When interstitial H in ZnAlAsS in R3m is calculated with r2SCAN with HSE06 band edges, the ε(+1/−1) − E<sub>v</sub> is 1.07 eV and the E<sub>c</sub> − ε(+1/−1) is 1.20 eV.

When Si on V's site in β-AgVO3 in Cm (site 2a at 0.87 0 0.3) is calculated with HSE06, the ε(+1/0) − E<sub>v</sub> is 0.67 eV, the E<sub>c</sub> − ε(+1/0) is 2.19 eV, the ε(0/−1) − E<sub>v</sub> is 0.80 eV and the E<sub>c</sub> − ε(0/−1) is 2.06 eV.

When the V<sub>S</sub> defect in AsCdInS in R3m is calculated with HSE06, the ε(+2/0) − E<sub>v</sub> is 0.47 eV and the E<sub>c</sub> − ε(+2/0) is 0.45 eV.

When interstitial O in PbTi2O6 in C2/m is calculated with r2SCAN with HSE06 band edges, the ε(+4/+3) − E<sub>v</sub> is 0.40 eV, the E<sub>c</sub> − ε(+4/+3) is 1.83 eV, the ε(+3/+2) − E<sub>v</sub> is 1.17 eV, the E<sub>c</sub> − ε(+3/+2) is 1.06 eV, the ε(+2/+1) − E<sub>v</sub> is 1.24 eV and the E<sub>c</sub> − ε(+2/+1) is 0.98 eV.

We ran r2SCAN with HSE06 band edges on the Mn<sub>In</sub> defect in strontium indium oxide Sr<sub>2</sub>In<sub>2</sub>O<sub>5</sub> in C2/m (remark: further charges may be stable) and found that its ε(+2/+1) − E<sub>v</sub> is 0.70 eV, its E<sub>c</sub> − ε(+2/+1) is 2.33 eV, its ε(+1/0) − E<sub>v</sub> is 1.80 eV and its E<sub>c</sub> − ε(+1/0) is 1.23 eV.

We ran HSE06 on the Cl<sub>S</sub> defect in barium sulfide BaS<sub>3</sub> in P-42<sub>1</sub>m (Wyckoff position 4e at (0.18, 0.68, 0.48)) and found that its ε(+1/0) − E<sub>v</sub> is 0.47 eV, its E<sub>c</sub> − ε(+1/0) is 2.00 eV, its ε(0/−1) − E<sub>v</sub> is 1.08 eV and its E<sub>c</sub> − ε(0/−1) is 1.39 eV.

When the H<sub>i</sub> defect in calcium tantalum oxide Ca<sub>4</sub>Ta<sub>2</sub>O<sub>9</sub> in P2<sub>1</sub>/c is calculated with r2SCAN with HSE06 band edges, the ε(+1/−1) − E<sub>v</sub> is 4.24 eV and the E<sub>c</sub> − ε(+1/−1) is 1.34 eV.

When the Cu<sub>i</sub> defect in alpha-O<sub>2</sub>Te is calculated with HSE06, the ε(+2/+1) − E<sub>v</sub> is 1.51 eV, the E<sub>c</sub> − ε(+2/+1) is 2.65 eV, the ε(+1/−1) − E<sub>v</sub> is 2.91 eV and the E<sub>c</sub> − ε(+1/−1) is 1.25 eV.

We ran PBE0 on the O<sub>N</sub>–V<sub>N</sub> pair in 2H-AlN and found that its ε(+2/+1) − E<sub>v</sub> is 3.87 eV, its ε(+1/0) − E<sub>v</sub> is 4.29 eV, its ε(0/−1) − E<sub>v</sub> is 5.06 eV and its ε(−1/−2) − E<sub>v</sub> is 5.56 eV.

When the P<sub>Si</sub> defect in La<sub>4</sub>O<sub>7</sub>S<sub>3</sub>Si<sub>2</sub> in I4<sub>1</sub>/amd is calculated with r2SCAN with HSE06 band edges (remark: further charges may be stable), the ε(+1/−1) − E<sub>v</sub> is 3.05 eV and the E<sub>c</sub> − ε(+1/−1) is 0.69 eV.

We ran r2SCAN+rVV10 with HSE06 band edges on the H<sub>i</sub> defect in chalcopyrite Sb<sub>2</sub>SiZn and found that its ε(+1/−1) − E<sub>v</sub> is 0.25 eV and its E<sub>c</sub> − ε(+1/−1) is 0.92 eV.

We ran r2SCAN with HSE06 band edges on interstitial H in Bi(BF4)3 in P63/m and found that its ε(+1/0) − E<sub>v</sub> is 5.18 eV and its E<sub>c</sub> − ε(+1/0) is 2.77 eV.

When the Te<sub>Hg</sub> defect in mercury zinc telluride HgZn<sub>2</sub>Te<sub>3</sub> in Cc is calculated with r2SCAN+rVV10 with HSE06 band edges, the ε(+2/+1) − E<sub>v</sub> is 0.08 eV, the E<sub>c</sub> − ε(+2/+1) is 1.36 eV, the ε(+1/0) − E<sub>v</sub> is 0.40 eV, the E<sub>c</sub> − ε(+1/0) is 1.04 eV, the ε(0/−1) − E<sub>v</sub> is 1.09 eV and the E<sub>c</sub> − ε(0/−1) is 0.35 eV.

We ran DD-RSH-CAM on the Te<sub>Zn</sub> defect in ordered ZnTe<sub>0.5</sub>Se<sub>0.5</sub> in R3m (Wyck. 3a, frac. coords. 0 0 0) and found that its ε(−1/−2) − E<sub>v</sub> is 1.39 eV and its E<sub>c</sub> − ε(−1/−2) is 0.61 eV.

When Zr on Y's site in KY3F10 in Fm-3m is calculated with HSE06, the ε(+1/0) − E<sub>v</sub> is 7.16 eV, the E<sub>c</sub> − ε(+1/0) is 2.00 eV, the ε(−2/−3) − E<sub>v</sub> is 8.97 eV and the E<sub>c</sub> − ε(−2/−3) is 0.19 eV.

When the S<sub>i</sub> defect in mercury zinc sulfide HgZn<sub>2</sub>S<sub>3</sub> in Fdd2 is calculated with r2SCAN with HSE06 band edges, the ε(+2/+1) − E<sub>v</sub> is 0.26 eV, the E<sub>c</sub> − ε(+2/+1) is 1.85 eV, the ε(+1/0) − E<sub>v</sub> is 0.59 eV and the E<sub>c</sub> − ε(+1/0) is 1.51 eV.

When the W<sub>i</sub> defect in calcium tungsten oxide CaWO<sub>4</sub> in I4<sub>1</sub>/a is calculated with HSE06, the ε(+4/+3) − E<sub>v</sub> is 2.04 eV, the E<sub>c</sub> − ε(+4/+3) is 3.64 eV, the ε(+3/+2) − E<sub>v</sub> is 2.34 eV, the E<sub>c</sub> − ε(+3/+2) is 3.34 eV, the ε(+2/+1) − E<sub>v</sub> is 3.47 eV and the E<sub>c</sub> − ε(+2/+1) is 2.21 eV.

We ran HSE06 on Nb on Zr's site in monoclinic ZrO2 in P21/c and found that its ε(+1/0) − E<sub>v</sub> is 3.66 eV, its E<sub>c</sub> − ε(+1/0) is 1.60 eV, its ε(0/−1) − E<sub>v</sub> is 4.32 eV and its E<sub>c</sub> − ε(0/−1) is 0.93 eV.

When the C<sub>N</sub>–C<sub>Si</sub> pair in beta-N<sub>4</sub>Si<sub>3</sub> is calculated with PBE0, the ε(+3/+2) − E<sub>v</sub> is 0.39 eV, the ε(+2/+1) − E<sub>v</sub> is 0.62 eV, the ε(+1/0) − E<sub>v</sub> is 1.25 eV, the ε(0/−1) − E<sub>v</sub> is 2.62 eV and the ε(−1/−3) − E<sub>v</sub> is 5.10 eV.

We ran HSE06 on the Cl<sub>O</sub> defect in Li<sub>2</sub>Mg<sub>2</sub>O<sub>12</sub>S<sub>3</sub> in Pbcn (8d site (0.06, 0.45, 0.64)) and found that its ε(+1/−1) − E<sub>v</sub> is 3.50 eV and its E<sub>c</sub> − ε(+1/−1) is 4.27 eV.

When Mn on Ba's site in cubic BaF2 in Fm-3m is calculated with DD-RSH-CAM (remark: further charges may be stable), the ε(+3/+2) − E<sub>v</sub> is 1.79 eV, the E<sub>c</sub> − ε(+3/+2) is 10.67 eV, the ε(+2/+1) − E<sub>v</sub> is 3.66 eV, the E<sub>c</sub> − ε(+2/+1) is 8.80 eV, the ε(+1/0) − E<sub>v</sub> is 5.46 eV and the E<sub>c</sub> − ε(+1/0) is 7.00 eV.

When the Cl<sub>O</sub> defect in ordered Hf<sub>0.75</sub>Ti<sub>0.25</sub>O<sub>2</sub> in P-1 (2i site at (0.43, 0.66, 0.92)) is calculated with r2SCAN with HSE06 band edges (remark: further charges may be stable), the ε(+1/0) − E<sub>v</sub> is 3.68 eV and the E<sub>c</sub> − ε(+1/0) is 0.90 eV.

When the N<sub>S</sub> defect in zinc sulfide ZnS in P3m1 (1b position, fractional coordinates 1/3, 2/3, 0.84) is calculated with r2SCAN with HSE06 band edges (remark: further charges may be stable), the ε(+1/−1) − E<sub>v</sub> is 0.17 eV and the E<sub>c</sub> − ε(+1/−1) is 3.21 eV.

When the Dy<sub>i</sub> defect in C-type Dy<sub>2</sub>O<sub>3</sub> is calculated with r2SCAN with HSE06 band edges (remark: 4f levels left out), the ε(0/−1) − E<sub>v</sub> is 5.15 eV and the E<sub>c</sub> − ε(0/−1) is 0.33 eV.

We ran r2SCAN with HSE06 band edges on the V<sub>Ag</sub> defect in wurtzite-kesterite Ag<sub>2</sub>S<sub>4</sub>SiZn (Wyck. 2a, frac. coords. 0 0.15 0) and found that its ε(0/−1) − E<sub>v</sub> is 0.17 eV and its E<sub>c</sub> − ε(0/−1) is 2.78 eV.

We ran r2SCAN with HSE06 band edges on the S<sub>O</sub> defect in In<sub>2</sub>O<sub>5</sub>P in P-1 (2i site at (0.26, 0.99, 0.04)) and found that its ε(+1/0) − E<sub>v</sub> is 1.09 eV and its E<sub>c</sub> − ε(+1/0) is 2.26 eV.

When the Mg<sub>i</sub> defect in ordered Mg<sub>0.125</sub>Cd<sub>0.875</sub>O in P3m1 is calculated with HSE06 (remark: further charges may be stable), the ε(+2/+1) − E<sub>v</sub> is 1.38 eV, the E<sub>c</sub> − ε(+2/+1) is 0.08 eV, the ε(+1/0) − E<sub>v</sub> is 1.44 eV and the E<sub>c</sub> − ε(+1/0) is 0.02 eV.

When the O<sub>As</sub>–Si<sub>As</sub> pair in zincblende AsGa is calculated with r²SCAN (remark: the host may rearrange around O_As–Si_As(-2)), the ε(0/−2) − E<sub>v</sub> is 0.98 eV.

When O vacancy in CaMg(AsO4)F in C2/c (site 8f at 0.18 0.44 0.92) is calculated with HSE06 (remark: further charges may be stable), the ε(+2/0) − E<sub>v</sub> is 2.81 eV and the E<sub>c</sub> − ε(+2/0) is 3.51 eV.

When Er on Mg's site in MgBeSe2 in I-42d is calculated with r2SCAN with HSE06 band edges (remark: further charges may be stable; 4f levels left out), the ε(+1/0) − E<sub>v</sub> is 3.09 eV and the E<sub>c</sub> − ε(+1/0) is 0.56 eV.

When Ge on Mg's site in Mg2GeSe4 in Pnma (site 4a at 0 0 0) is calculated with DD-RSH-CAM (remark: further charges may be stable), the ε(+2/+1) − E<sub>v</sub> is 0.81 eV, the E<sub>c</sub> − ε(+2/+1) is 2.12 eV, the ε(+1/0) − E<sub>v</sub> is 1.08 eV and the E<sub>c</sub> − ε(+1/0) is 1.85 eV.

When the Al<sub>Si</sub> defect in walstromite (BaCa<sub>2</sub>O<sub>9</sub>Si<sub>3</sub>) (2i site at (0.38, 0.4, 0.78)) is calculated with r2SCAN with HSE06 band edges (remark: further charges may be stable), the ε(0/−1) − E<sub>v</sub> is 1.68 eV and the E<sub>c</sub> − ε(0/−1) is 4.83 eV.